AgScSe2 [P212121], at 300 K by r²SCAN => phonon thermal conductivity along the a axis 0.91 W/m-K, κ_lat (b axis) 0.64 W/m-K, κ_lat (c axis) 0.84 W/m-K
Na2 O3 Pt1 [Fddd, orthorhombic], at 300 kelvin by r²SCAN => phonon thermal conductivity 11 W/m-K, isotopically pure lattice thermal conductivity 11 W/m-K, lattice thermal conductivity κL for 100 nm grains 6.1 W/m-K, lattice contribution to the thermal diffusivity 3.8 mm²/s, ρc_v 2.93 MJ/(m³ K), heat-capacity-weighted anharmonic phonon linewidth as a percentage of frequency 0.98
HfTi2S6 [P-31m], at 300 K by r²SCAN+rVV10 => phonon thermal conductivity along the a axis 6.0 W/m-K, κ_lat (b axis) 6.0 W/m-K, κ_lat (c axis) 1.9 W/m-K
CdAlIO6 [P-31c], at 300 K by r²SCAN => phonon thermal conductivity 8.2 W/m-K, isotopically pure lattice thermal conductivity 8.3 W/m-K, lattice thermal conductivity κL for 100 nm grains 5.6 W/m-K, lattice contribution to the thermal diffusivity 3.3 mm²/s, ρc_v 2.49 MJ/(m³ K), heat-capacity-weighted anharmonic phonon linewidth as a percentage of frequency 1.0
Mn1 Sn2 Te4 [C2/m, monoclinic], at 300 kelvin by r²SCAN+rVV10 => phonon thermal conductivity along the a axis 0.97 W/m-K, κ_lat (b axis) 1.3 W/m-K, κ_lat (c axis) 0.88 W/m-K
fcc iridium [Fm-3m, cubic], at 600 kelvin by r²SCAN (remark: metallic, and in good metals electrons carry most of the heat; by r2SCAN, their part is 160 W/(m K) at 300 K; the lattice part leaves out scattering by electrons, so may be too high) => phonon thermal conductivity 19 W/m-K, isotopically pure lattice thermal conductivity 20 W/m-K, lattice thermal conductivity κL for 100 nm grains 15 W/m-K, lattice contribution to the thermal diffusivity 6.7 mm²/s, ρc_v 2.89 MJ/(m³ K), heat-capacity-weighted anharmonic phonon linewidth as a percentage of frequency 0.69
La2ScAlS6 [P21/c], at 600 K by r²SCAN => phonon thermal conductivity along the a axis 1.2 W/m-K, κ_lat (b axis) 1.3 W/m-K, κ_lat (c axis) 1.5 W/m-K
Mg2Sn3O8 [C2/m], at 300 K by r²SCAN => phonon thermal conductivity 13 W/m-K, isotopically pure lattice thermal conductivity 13 W/m-K, lattice thermal conductivity κL for 100 nm grains 6.7 W/m-K, lattice contribution to the thermal diffusivity 5.1 mm²/s, ρc_v 2.50 MJ/(m³ K), heat-capacity-weighted anharmonic phonon linewidth as a percentage of frequency 1.6
tantalum(IV) chloride [C2/m, monoclinic], at 600 kelvin by r²SCAN+rVV10 => phonon thermal conductivity along the a axis 0.37 W/m-K, κ_lat (b axis) 3.6 W/m-K, κ_lat (c axis) 0.41 W/m-K
CrBe2 [P63/mmc], at 600 K by r²SCAN => phonon thermal conductivity 18 W/m-K, isotopically pure lattice thermal conductivity 18 W/m-K, lattice thermal conductivity κL for 100 nm grains 12 W/m-K, lattice contribution to the thermal diffusivity 4.6 mm²/s, ρc_v 3.94 MJ/(m³ K), heat-capacity-weighted anharmonic phonon linewidth as a percentage of frequency 0.90
Al3O3N [Pnma], at 300 K by r²SCAN => phonon thermal conductivity along the a axis 43 W/m-K, κ_lat (b axis) 39 W/m-K, κ_lat (c axis) 41 W/m-K
RuSbAs [Pmn21], at 300 K by r²SCAN => phonon thermal conductivity 24 W/m-K, isotopically pure lattice thermal conductivity 25 W/m-K, lattice thermal conductivity κL for 100 nm grains 14 W/m-K, lattice contribution to the thermal diffusivity 12 mm²/s, ρc_v 2.02 MJ/(m³ K), heat-capacity-weighted anharmonic phonon linewidth as a percentage of frequency 0.28
Ca1 O6 Sc2 V1 [P1, triclinic], at 300 kelvin by r²SCAN+U => phonon thermal conductivity 5.8 W/m-K, isotopically pure lattice thermal conductivity 5.8 W/m-K, lattice thermal conductivity κL for 100 nm grains 3.9 W/m-K, lattice contribution to the thermal diffusivity 2.1 mm²/s, ρc_v 2.72 MJ/(m³ K), heat-capacity-weighted anharmonic phonon linewidth as a percentage of frequency 3.0
Bi1 Ca1 Fe1 La1 O6 [Pc, monoclinic], at 300 kelvin by r²SCAN+U => phonon thermal conductivity along the a axis 1.9 W/m-K, κ_lat (b axis) 1.7 W/m-K, κ_lat (c axis) 1.9 W/m-K
tungsten sulfide selenide [P-3m1, trigonal], at 600 kelvin by r²SCAN+rVV10 => phonon thermal conductivity along the a axis 38 W/m-K, κ_lat (b axis) 38 W/m-K, κ_lat (c axis) 1.2 W/m-K
Ba1 Ir1 O6 Rh1 [P312, trigonal], at 600 kelvin by r²SCAN => phonon thermal conductivity along the a axis 2.7 W/m-K, κ_lat (b axis) 2.7 W/m-K, κ_lat (c axis) 1.1 W/m-K
beta-silver gallate, at 300 kelvin by r²SCAN => phonon thermal conductivity along the a axis 0.74 W/m-K, κ_lat (b axis) 1.0 W/m-K, κ_lat (c axis) 0.88 W/m-K
Bi4 S9 Y2 [P-3c1, trigonal], at 300 kelvin by r²SCAN+rVV10 => phonon thermal conductivity along the a axis 1.5 W/m-K, κ_lat (b axis) 1.5 W/m-K, κ_lat (c axis) 1.6 W/m-K
CsCl-type TiRu, at 600 kelvin by r²SCAN (remark: metallic, and in good metals electrons carry most of the heat; by r2SCAN, their part is 140 W/(m K) at 300 K; the lattice part leaves out scattering by electrons, so may be too high) => phonon thermal conductivity 40 W/m-K, isotopically pure lattice thermal conductivity 51 W/m-K, lattice thermal conductivity κL for 100 nm grains 29 W/m-K, lattice contribution to the thermal diffusivity 14 mm²/s, ρc_v 2.80 MJ/(m³ K), heat-capacity-weighted anharmonic phonon linewidth as a percentage of frequency 0.34
KLaSiSe4 [P21], at 300 K by r²SCAN+rVV10 => phonon thermal conductivity 0.63 W/m-K, isotopically pure lattice thermal conductivity 0.65 W/m-K, lattice thermal conductivity κL for 100 nm grains 0.54 W/m-K, lattice contribution to the thermal diffusivity 0.47 mm²/s, ρc_v 1.35 MJ/(m³ K), heat-capacity-weighted anharmonic phonon linewidth as a percentage of frequency 3.3
lanthanum fluoride sulfide [P6_3/mmc, hexagonal], at 600 kelvin by r²SCAN => phonon thermal conductivity along the a axis 2.3 W/m-K, κ_lat (b axis) 2.3 W/m-K, κ_lat (c axis) 1.7 W/m-K
In1 S3 Sc1 [Cmc2_1, orthorhombic], at 600 kelvin by r²SCAN+rVV10 => phonon thermal conductivity along the a axis 3.7 W/m-K, κ_lat (b axis) 0.73 W/m-K, κ_lat (c axis) 2.7 W/m-K
Ba1 Ca2 H14 Ti2 [I4/mmm, tetragonal], at 600 kelvin by r²SCAN => phonon thermal conductivity along the a axis 3.5 W/m-K, κ_lat (b axis) 3.5 W/m-K, κ_lat (c axis) 3.9 W/m-K
Ir1 O6 Sc1 Sr1 [P312, trigonal], at 600 kelvin by r²SCAN => phonon thermal conductivity 1.7 W/m-K, isotopically pure lattice thermal conductivity 1.7 W/m-K, lattice thermal conductivity κL for 100 nm grains 1.4 W/m-K, lattice contribution to the thermal diffusivity 0.61 mm²/s, ρc_v 2.70 MJ/(m³ K), heat-capacity-weighted anharmonic phonon linewidth as a percentage of frequency 5.3
2H-CuFeO2 [P63/mmc], at 600 K by r²SCAN+U => phonon thermal conductivity 9.9 W/m-K, isotopically pure lattice thermal conductivity 9.9 W/m-K, lattice thermal conductivity κL for 100 nm grains 6.4 W/m-K, lattice contribution to the thermal diffusivity 2.9 mm²/s, ρc_v 3.39 MJ/(m³ K), heat-capacity-weighted anharmonic phonon linewidth as a percentage of frequency 4.5
Cu2 S4 Ti1 Zn1 [I-42m, tetragonal], at 300 kelvin by r²SCAN => phonon thermal conductivity 6.2 W/m-K, isotopically pure lattice thermal conductivity 6.3 W/m-K, lattice thermal conductivity κL for 100 nm grains 2.9 W/m-K, lattice contribution to the thermal diffusivity 3.1 mm²/s, ρc_v 1.98 MJ/(m³ K), heat-capacity-weighted anharmonic phonon linewidth as a percentage of frequency 2.4
Cr5 Ni1 S8 [P2/m, monoclinic], at 300 kelvin by r²SCAN (remark: metallic, and in good metals electrons carry most of the heat; the lattice part leaves out scattering by electrons, so may be too high) => phonon thermal conductivity 5.2 W/m-K, isotopically pure lattice thermal conductivity 5.2 W/m-K, lattice thermal conductivity κL for 100 nm grains 3.7 W/m-K, lattice contribution to the thermal diffusivity 2.3 mm²/s, ρc_v 2.21 MJ/(m³ K), heat-capacity-weighted anharmonic phonon linewidth as a percentage of frequency 1.5
Ba1 N2 Si1 [Cmce, orthorhombic], at 300 kelvin by r²SCAN => phonon thermal conductivity 7.6 W/m-K, isotopically pure lattice thermal conductivity 7.7 W/m-K, lattice thermal conductivity κL for 100 nm grains 5.4 W/m-K, lattice contribution to the thermal diffusivity 4.0 mm²/s, ρc_v 1.90 MJ/(m³ K), heat-capacity-weighted anharmonic phonon linewidth as a percentage of frequency 1.3
Al1 Ca2 In1 Se5 [Cmc2_1, orthorhombic], at 300 kelvin by r²SCAN+rVV10 => phonon thermal conductivity along the a axis 1.8 W/m-K, κ_lat (b axis) 0.54 W/m-K, κ_lat (c axis) 0.69 W/m-K
Li6ZnO4 [P42/nmc], at 300 K by r²SCAN => phonon thermal conductivity along the a axis 5.7 W/m-K, κ_lat (b axis) 5.7 W/m-K, κ_lat (c axis) 6.2 W/m-K
Ag2 Cu1 Fe1 O4 [P2/m, monoclinic], at 600 kelvin by r²SCAN+U => phonon thermal conductivity along the a axis 7.3 W/m-K, κ_lat (b axis) 7.4 W/m-K, κ_lat (c axis) 13 W/m-K
Ba1 Nd2 O5 Pd1 [P4/mbm, tetragonal], at 600 kelvin by r²SCAN => phonon thermal conductivity 1.7 W/m-K, isotopically pure lattice thermal conductivity 1.8 W/m-K, lattice thermal conductivity κL for 100 nm grains 1.6 W/m-K, lattice contribution to the thermal diffusivity 0.67 mm²/s, ρc_v 2.62 MJ/(m³ K), heat-capacity-weighted anharmonic phonon linewidth as a percentage of frequency 6.4